pristine anatase TiO2(101), ordered monolayer of the carboxylic acid C7H6O2 (R-COOH → RCOO* + H*, R = phenyl, H* on a surface anion), 2.58 molecules per nm², 1 per cell by optB88-vdW on rev-vdW-DF2 geometries (remark: this kind of calculation missed its lab check; such changes were mostly too negative) -> WF shift vs. uncoated substrate (flat-band vacuum-level step) -1.48 eV
W-doped In2O3 (Ia-3, 9.5×10²⁰ cm⁻³, 3.12% of In sites substituted), periodic array of neutral dopants, site beside 6 O, at the undoped r2SCAN lattice, site symmetry 2, no spin-orbit coupling by TASK on r²SCAN geometries (remark: not checked against measurements; another form is close in energy, and other methods may prefer it) -> magnetic moment per impurity atom 2.09 Bohr magnetons, magnetic moment of the tungsten atom 1.63 Bohr magnetons, magnetization on the sites adjacent to W -0.09 Bohr magnetons
gaseous HfCl4(PH3)⁺, doublet, cation of: tetrachloro(phosphine)hafnium by ωB97X-D3(BJ) -> zero-point energy 0.883 eV
As3W2 (C2/m, #12), r2SCAN structure, axes b < c < a by LAK + Boltzmann transport with a constant relaxation time (remark: the same calculation in r2SCAN missed its lab check on Hall coefficients for a constant mean free path; a component's sign depends on the scattering that is assumed) -> direction-averaged ordinary low-field Hall coefficient RH at 295 K (negative for electrons) 0.874 ×10⁻¹⁰ m³/C
Ti-O bond breaking by H2SO4(aq) in TiO2 modeled as a Ti(OH)3-OTi(OH)3 cluster, 3 further explicit waters, etchant at 1 mol/L, its parts already together, a path on which the metal first binds the new group by r²SCAN-D4/SMD//B3LYP-D4 (remark: this method missed its lab check; includes the metal's uptake of water; the metal may hold too few waters; forms with a further bridge, which can be much lower, were left out) -> Gibbs free energy of the reactant complex relative to the separated reactants at 25 °C -21.4 kJ mol⁻¹, free energy of the Ti–O bond-forming transition state TS1 relative to the isolated reactants at 25 °C 20.3 kJ mol⁻¹, relative free energy of the pre-cleavage intermediate carrying a new non-aqua ligand on the metal (25 °C, sum of isolated reactants set to zero) -32.5 kJ mol⁻¹, Gibbs free energy of the product complex relative to the separated reactants at 25 °C -7.3 kJ mol⁻¹
monoclinic O2Zr, Te dopant on an O site (Te_O), on the O site with 4 Zr neighbours at a mean 2.21 Å, net spin 0 μB at charge +6 and 1 μB at charge +5 by DD-r²SCAN (remark: it has rearranged away from the named sites; one charge is never the lowest (negative U); an unsure charge correction) -> mass-weighted atomic displacement between the relaxed +6 and +5 charge states 5.99 amu^½ Å, peak atomic displacement for the +6/+5 charge-state pair 1.04 angstrom
CH3CCH(ad) → CH3CC(ad) + H(ad) on β-Mo2N(001) (Mo/N-terminated) by harmonic transition-state theory on optB88-vdW//rev-vdW-DF2 (remark: the same calculation in rev-vdW-DF2 missed its lab check on barriers) -> lg(k_fwd/s⁻¹) at 200 °C 9.8, lg(k_fwd/s⁻¹) at 300 °C 10.5, lg(k_fwd/s⁻¹) at 400 °C 11.0, 300 °C reverse rate constant per site at unit coverages, log10(k/s⁻¹) 8.2, log10 γ at 300 °C, γ = reaction probability per gas-surface collision 0.0
V (Im-3m, #229), interstitial H atom (H_i), under 1 bar of H2, if no compound forms by r²SCAN+rVV10 on rescaled r²SCAN geometries (remark: run without spin, though r2SCAN would give the crystal moments; beyond the dilute limit, so only a formal value) -> log10 of the hydrogen solubility (atoms per host atom) at 100 °C 3.1, log10 of the hydrogen solubility (atoms per host atom) at 400 °C 0.4, log10 of the hydrogen solubility (atoms per host atom) at 800 °C -0.8
cobalt (0001) substrate carrying an adsorbed layer of atomic carbon, 0.85 nm² cell by rev-vdW-DF2 (remark: not checked against measurements; the surface itself rearranges; lies above a mixture of thinner and denser layers in rev-vdW-DF2) -> average formation energy per adsorbed species at 7.1 per square nanometre, relative to CH4 and H2 in the gas phase 1.76 eV, average formation energy per adsorbed species at 9.4 per square nanometre, relative to CH4 and H2 in the gas phase 1.69 eV
InGaZnO4 with an amorphous structure, O atom (bonded to 2 In, 1 Ga and 1 Zn; 3.60 Å from the defect) at an O vacancy holding one H (charge -1; as H on metal; the missing O was bonded to 1 In, 1 Ga and 1 Zn; nearest metals In at 1.8 Å, Zn at 1.9 Å, Ga at 2.1 Å, In at 2.7 Å and In at 3.5 Å) by LAK on r²SCAN geometries (remark: such values missed their lab check; a learned potential made the glass; it may ionize in a larger cell; metals trap two of the electrons, and in HSE06 such forms are almost never as stable as charge +1) -> ¹⁷O C_Q 1.89 MHz
2H-AlN, H–vacancy defect pair (H_i–V_Al), charge -2, atom: N with 3 Al at 1.79 to 1.80 Å, 2.1 Å from the defect by r²SCAN ΔSCF (remark: such values missed their lab check) -> N 1s core-level shift relative to the perfect crystal -2.55 eV, initial-state N 1s binding-energy shift with respect to the pristine crystal -2.45 eV, final-state contribution to the N 1s core-level shift relative to the perfect crystal -0.10 eV
beta-N4Si3, Sc dopant on a Si site (Sc_Si), charge -1, no free-carrier scattering, 1e20 defects/cm³, 300 K, relaxation-time approximation by r²SCAN + T-matrix and Boltzmann transport (remark: this method missed its lab check on dopants that give free carriers; the defect's scattering is probably a little low; this method makes the pure crystal's conductivity far too high) -> frequency at which the cumulative κL reaches 50% of its total 2.7 THz, cutoff phonon mean free path for 50% accumulation of κ_lat 390 nm
w-Ga0.75Sc0.25N:La with La at 8.33% of cation sites, stress-free, one quasi-random Ga32Sc12La4N48 cell by r²SCAN+rVV10 (remark: not checked against measurements) -> piezoelectric coupling coefficient kt^2 10.4 %
PF3 adsorbed on O-precovered Ru(0001) with 9.8 O atoms per nm², 1.02 nm² cell by rev-vdW-DF2 -> net QTAIM charge on the adsorbate 0.11 e, ΔΦ (after minus before adsorption) -0.13 eV, ω_max of the adsorbate (harmonic) 868 cm^-1
the gas-phase silylation Cu(P(CH3)3)(acac) + SiH4 → Cu(P(CH3)3)(SiH3) + Hacac, Hacac: acetylacetone (enol), acac: acetylacetonate by ωB97M-V//ωB97X-D3(BJ) (remark: not checked against measurements) -> enthalpy barrier at 298 K with respect to the free reactants on the singlet potential energy surface 115.2 kJ mol⁻¹
second transition state in the aqueous cleavage of the Si-O bond of Si(OH)2-O in the ring Si(OH)2O(SiH2O)2 (a cluster model of strained SiO2) by water (helped by H3PO4), 3 further explicit waters, etchant at 1 mol/L, associative path; at this point: H transfer by ωB97M-V/SMD//B3LYP-D4 -> bond order (Wiberg) of the Si–O linkage to the departing fragment 0.69, IAO charge on the central Si atom 1.87 e, leaving-oxygen IAO charge -1.01 e